- unfunctionalized GaN(10-10), ordered monolayer of the phosphonic acid C6H7O3P (R-PO(OH)2 → RPO3H* + H*, R = phenyl, H* on a surface anion), coverage 2.43 molecules nm⁻², 2 per surface cell: BEEF-vdW on rev-vdW-DF2 geometries (remark: not checked against measurements; protons moved, so the layer isn't quite the equation's product) ΔE_rxn per molecule (vs uncoated surface + gas, negative if favourable) -4.95 eV
- bare Ti(0001), ordered monolayer of the amine C12H27N (R-NH2 → RNH2*, R = dodecyl), 5.39 molecules per nm², 2 per cell: rev-vdW-DF2 (remark: not checked against measurements; r2SCAN+rVV10's magnetism here may be an artefact; without spin, though the layer may be magnetic) ΔE_rxn per molecule (vs uncoated surface + gas, negative if favourable) -1.87 eV, reaction energy per unit area relative to the uncoated surface and gas-phase molecules (negative = favorable) -10.1 eV/nm²
- rutile TiO₂, clean (110) surface, ordered monolayer of the amine C10H6F17N (R-NH2 → RNH2*, R = 1H,1H,2H,2H-perfluorodecyl), coverage 3.49 molecules nm⁻², 2 per surface cell: rev-vdW-DF2 (remark: not checked against measurements; sensitive to the slab's thickness) ΔE_rxn per molecule (vs uncoated surface + gas, negative if favourable) -1.81 eV, reaction energy per unit area relative to the uncoated surface and gas-phase molecules (negative = favorable) -6.3 eV/nm²